At the r²SCAN+rVV10 level, HCOOH on hydroxylated monoclinic HfO2(-111) with 2.3 terminal and 2.3 bridging OH per nm² (undissociated, 0.76 molecules/nm²) (remark: at best metastable, as a reacted form is lower in r2SCAN+rVV10) shows a shortest O_ads–Hf_surf bond distance of 2.24 Å, a shortest O-H···O hydrogen bond length, from the adsorbate's H to the acceptor of 1.61 Å, a largest adsorption-induced change in C-O bond length of -0.051 Å, a largest adsorption-induced change in O-H bond length of 0.048 Å and a largest adsorption-induced change in C-H bond length of -0.005 Å.